DFT results

crystal; system; theory; remark; result
O vacancy at the 180° domain wall on (010) in polar orthorhombic (Pca2₁) HfO2; q = 0, O site (CN 3), defect at frac. coords. (0.25, 0.75, 0.25) of the nonpolar parent, Pbca-type DW with tetragonal mode flipped and polar layers in register, DW area 106 Å²/defect; HSE06 on r2SCAN+rVV10 geometries; not checked against measurements; "binding energy to the wall (positive if they attract) 0.009 eV; size of its energy difference between the two domains 0.003 eV"
Gd-for-Al substitution at the (21-30) 180° domain wall of wurtzite-structure AlN; IDB* inversion domain boundary, kinks every 2½ unit cells, wall step by motion of these kinks, defect charge 0, 1 defect per 82 Å² of wall; PBEsol on r2SCAN+rVV10 geometries; "not checked against measurements; a deeper place may be missing"; binding energy to the wall (positive if they attract) 0.044 eV
H impurity replacing O at the 180° DW on (010) in the polar o-phase (Pca2_1) of HfO2; q = +1, O site (CN 4), defect at frac. coords. (0.25, 0.25, 0.25) of the nonpolar parent, Pbca-type DW with tetragonal mode flipped and polar layers in register, DW area 53 Å²/defect; r2SCAN on r2SCAN+rVV10 geometries; "not checked against measurements; uncorrected for its images' field, which can attract the wall"; "binding energy to the wall (positive if they attract) -0.002 eV; size of its energy difference between the two domains 0.000 eV"
Y-for-Ga substitution at the (21-30) 180° domain wall of wurtzite-structure GaN; IDB* inversion domain boundary, kinks every 2½ unit cells, wall step by motion of these kinks, defect charge 0, 1 defect per 87 Å² of wall; HSE06 on r2SCAN+rVV10 geometries; not checked against measurements; "binding energy to the wall (positive if they attract) 0.148 eV; size of its energy difference between the two domains 0.000 eV"
F in place of O at the head-to-tail 90° domain wall on (101) in tetragonal PbTiO3; charge +1, defect at (0.5, 0, 0.5) of the non-polar parent's cell, one defect per 89 Å² of wall; r2SCAN+rVV10; "not checked against measurements; the periodic cell distorts the wall's potential step; uncorrected for its images' field, which can attract the wall"; "binding energy to the wall (positive if they attract) 0.073 eV; size of its energy difference between the two domains 0.001 eV"
complex of substitutional manganese on the titanium site and one oxygen vacancy at a (100) 180° domain wall in tetragonal PbTiO3; with a and b clamped to SrTiO3, charge 0, defect at (0.5, 0.5, 0.5) and (0.5, 0.5, 0) of the non-polar parent's cell, one defect per 65 Å² of wall; PBEsol on r2SCAN+rVV10 geometries; "not checked against measurements; the defect partly reverses its neighbours; the wall slides freely from some places; the wall is held partway through a step, so it depends on the defects' spacing"; binding energy to the wall (positive if they attract) 0.094 eV
Al substituting for Hf paired with an O vacancy at the 180° domain wall on (010) in polar orthorhombic (Pca2₁) Hf0.5Zr0.5O2; tetragonal pattern maintained, in-register polar layers, cation planes alternating along the c axis, defect charge +1, sites (0, 0, 0) and (0.25, -0.25, 0.25) in nonpolar parent coordinates, O site with CN = 3, DW area per defect 53 Å²; LDA on r2SCAN+rVV10 geometries; "not checked against measurements; the defect partly reverses its neighbours; the wall slides freely from some places; uncorrected for its images' field, which can attract the wall"; binding energy to the wall (positive if they attract) 0.330 eV
Ta impurity replacing Hf at the 180° DW on (010) in the polar o-phase (Pca2_1) of HfO2; defect of charge +1 at (0, 0, 0) in paraelectric parent coordinates, one per 53 Å² of Pbca-like wall, tetragonal pattern inverted, polar layers unshifted; LDA on r2SCAN+rVV10 geometries; "not checked against measurements; uncorrected for its images' field, which can attract the wall"; "binding energy to the wall (positive if they attract) -0.003 eV; size of its energy difference between the two domains 0.000 eV"
Sc-on-Li substitutional defect at the 180° ferroelectric domain wall parallel to (11-20) in R3c LiNbO3; Y-type wall, q = +2, defect at (0.25, 0.25, 0.25) in the rhombohedral cell of the paraelectric parent, 82 Å² of wall per defect; r2SCAN+rVV10; "not checked against measurements; uncorrected for its images' field, which can attract the wall"; "binding energy to the wall (positive if they attract) 0.021 eV; size of its energy difference between the two domains 0.000 eV"
Si impurity replacing Zr at the 180° DW on (100) in the polar o-phase (Pca2_1) of ZrO2; tetragonal order parameter of equal sign on both sides, polar layers in registry, charge q = 0, defect at (0, 0, 0) referred to the nonpolar parent cell, 51 Å² of wall per defect; r2SCAN on r2SCAN+rVV10 geometries; "not checked against measurements; the defect partly reverses its neighbours; the two domains differ here, though by symmetry they shouldn't; the wall slides freely from some places; the fixed cell favours places midway through a step"; binding energy to the wall (positive if they attract) 0.320 eV
Y in place of Hf paired with a vacancy of O at the 180° domain wall on (100) in polar orthorhombic (Pca21) Hf0.5Zr0.5O2; with the tetragonal pattern kept and the polar layers in register, cations ordered in planes that alternate along c, charge +1, defect at (0, 0, 0) and (0.25, -0.25, 0.25) of the non-polar parent's cell, 3-fold O site, one defect per 51 Å² of wall; PBEsol on r2SCAN+rVV10 geometries; "not checked against measurements; the defect changes its form as the wall passes; a layer can be half reversed, so the wall's places are only nominal; the wall slides freely from some places; the fixed cell favours places midway through a step; the wall is held partway through a step, so it depends on the defects' spacing; uncorrected for its images' field, which can attract the wall"; binding energy to the wall (positive if they attract) 0.543 eV
O-for-N substitution at the (21-30) 180° domain wall of wurtzite-structure AlN; kinked IDB* (one kink per 2½ cells) advancing by kink motion, -2% biaxial strain in the plane normal to the polar axis, defect charge +1, wall area per defect 81 Å²; r2SCAN on r2SCAN+rVV10 geometries; "not checked against measurements; uncorrected for its images' field, which can attract the wall"; "binding energy to the wall (positive if they attract) 0.161 eV; size of its energy difference between the two domains 0.000 eV"
O vacancy at the 180° domain wall on (010) in polar orthorhombic (Pca2₁) Hf0.5Zr0.5O2; unchanged tetragonal pattern, no offset of the polar layers, alternating (001) cation layers, defect of charge 0 at (0.25, 0.25, 0.25) in the nonpolar parent's unit cell, 4-coordinated O site, one defect per 53 Å² of domain wall; HSE06 on r2SCAN+rVV10 geometries; not checked against measurements; "binding energy to the wall (positive if they attract) -0.002 eV; size of its energy difference between the two domains 0.023 eV"
a vacancy of O at the 180° domain wall on (100) in tetragonal BaTiO3; with a and b clamped to SrTiO3, charge +2, defect at (0, 0.5, 0.5) of the non-polar parent's cell, one defect per 65 Å² of wall; PBEsol on r2SCAN+rVV10 geometries; "not checked against measurements; uncorrected for its images' field, which can attract the wall"; "binding energy to the wall (positive if they attract) 0.044 eV; size of its energy difference between the two domains 0.000 eV"
Ti impurity replacing Hf at the 180° DW on (100) in the polar o-phase (Pca2_1) of HfO2; tetragonal order parameter of equal sign on both sides, polar layers in registry, charge q = 0, defect at (0, 0, 0) referred to the nonpolar parent cell, 51 Å² of wall per defect; HSE06 on r2SCAN+rVV10 geometries; "not checked against measurements; the fixed cell favours places midway through a step"; binding energy to the wall (positive if they attract) 0.107 eV
Sr in place of Hf at the 180° domain wall on (010) in polar orthorhombic (Pca21) HfO2; with the tetragonal pattern reversed and the polar layers in register, which is locally Pbca, charge -2, defect at (0, 0, 0) of the non-polar parent's cell, one defect per 53 Å² of wall; HSE06 on r2SCAN+rVV10 geometries; "not checked against measurements; uncorrected for its images' field, which can attract the wall"; "binding energy to the wall (positive if they attract) 0.109 eV; size of its energy difference between the two domains 0.000 eV"